PET-OMat-S (machine-learned potential) run on Br3 Cd1 Cl3 Rb1 Sb1 (space group P1) finished: VRH shear modulus G = 4.09 GPa, aggregate Young's modulus Y (VRH) = 10.96 GPa, highest Γ-point phonon frequency of the simulation cell = 216.5 cm⁻¹, ΔH_mix relative to RbCdSbCl6 (P312) and RbCdSbBr6 (P312) = -0.030 meV/atom, ν_VRH = 0.341, longitudinal wave speed cL in a polycrystal = 2.256 km/s
PET-OMAD-S (machine-learned potential) run on Cd1 Pb2 Se4 Sn1 (space group R3m) finished: VRH shear modulus G = 20.51 GPa, aggregate Young's modulus Y (VRH) = 54.63 GPa, elastic tensor component C11 = 78.73 GPa, elastic tensor component C12 = 40.18 GPa, elastic tensor component C13 = 44.13 GPa, elastic tensor component C33 = 71.89 GPa
PET-OMat-S (machine-learned potential) run on Pt1 Te4 Y5 (space group I4/mmm) finished: VRH shear modulus G = 27.42 GPa, aggregate Young's modulus Y (VRH) = 71.28 GPa, elastic tensor component C11 = 93.73 GPa, elastic tensor component C12 = 59.63 GPa, elastic tensor component C13 = 35.57 GPa, elastic tensor component C33 = 89.22 GPa
SevenNet-0+D3(BJ) (machine-learned potential) run on Ba1 O6 Rh1 Ta1 (space group P312) finished: VRH shear modulus G = 24.43 GPa, aggregate Young's modulus Y (VRH) = 66.60 GPa, elastic tensor component C11 = 140.7 GPa, elastic tensor component C12 = 87.17 GPa, elastic tensor component C13 = 59.42 GPa, elastic tensor component C33 = 82.56 GPa
MACE-MPA-0+D3(BJ) (machine-learned potential) run on Na5AsO4Te (space group P4/nmm) finished: VRH shear modulus G = 15.58 GPa, aggregate Young's modulus Y (VRH) = 40.39 GPa, elastic tensor component C11 = 50.92 GPa, elastic tensor component C12 = 26.93 GPa, elastic tensor component C13 = 24.59 GPa, elastic tensor component C33 = 44.65 GPa
PET-OMat-S+D3(BJ) (machine-learned potential) run on Bi5 S4 Sb1 Te5 (space group Cm) finished: VRH shear modulus G = 15.69 GPa, aggregate Young's modulus Y (VRH) = 40.55 GPa, ν_VRH = 0.292
SevenNet-0 (machine-learned potential) run on Au1 In1 Ti1 (space group Cmcm) finished: VRH shear modulus G = 19.93 GPa, aggregate Young's modulus Y (VRH) = 56.66 GPa, ν_VRH = 0.422, longitudinal wave speed cL in a polycrystal = 3.702 km/s, isotropic aggregate VS = 1.361 km/s, Debye temperature ΘD from the average sound velocity = 173.9 K
r2SCAN meta-GGA run on F5 Mn1 Rb2 (space group P4/mmm) (remark: not the ground state) finished: VRH shear modulus G = 12.92 GPa, aggregate Young's modulus Y (VRH) = 33.03 GPa, elastic tensor component C11 = 42.21 GPa, elastic tensor component C12 = 4.64 GPa, elastic tensor component C13 = 14.68 GPa, elastic tensor component C33 = 90.47 GPa